Computed values

Formula, Symmetry, Case, Method, Result
V6Cr2Mo3In, Immm, at 9 GPa, DFT-HSE06, cell volume per atom 13.3 Å3/atom
LiLa2AuO2Se2, P-4m2, -, DFT-PBEsol, formation enthalpy -2.24 eV per atom